Calculated properties

PdNiGe in P4/nmm, Pb atom occupying a Pd lattice site, 1 out of 8 by HSE06 => DOS within ~0.4 eV of E$_{F}$ 0.303 states/eV per atom
Ta$_{2}$NbMo$_{2}$S$_{10}$ in Cm by MACE-MPA-0 (machine-learned potential) (remark: doubtful: it includes the strain energy of another functional's geometry) => formation enthalpy -0.97 eV/atom
Mn$_{2}$PtGe in P4/mmm, In atom occupying a Ge lattice site, 1 out of 8 by r2SCAN+rVV10 (remark: doubtful: it includes the strain energy of another functional's geometry) => substitution energy E$_{sub}$ 0.02 eV
TiVO$_{4}$ in P2$_{1}$/m by PBEsol+DMFT => largest paramagnetic-state d-shell local moment at long times 0.960 μB, maximum instantaneous local moment of a d shell 1.580 μB